## TaW3Si8 (#69), neutral Va_W center (site 1 of 2), 24-atom supercell, elemental reference states
PET-OMAD-S (machine-learned potential) results
defect formation enthalpy ΔHf: 4.21 eV

## CdS (I-4m2), neutral O interstitial, under +2% of biaxial strain in the (001) plane, 32-atom cell, Cd-rich
MACE-MPA-0 (machine-learned potential) results
defect formation enthalpy ΔHf: -0.15 eV

## Ge3N4 (P31c), neutral N vacancy (site 2 of 4), 28-atom cell, Ge-rich
PBE results
defect formation enthalpy ΔHf: 2.41 eV

## PtNi3Si4 (#6), neutral Va_Ni center (site 2 of 3), 32-atom supercell, elemental reference states
r2SCAN results
remark: doubtful: it includes the strain energy of another functional's geometry
defect formation enthalpy ΔHf: 2.03 eV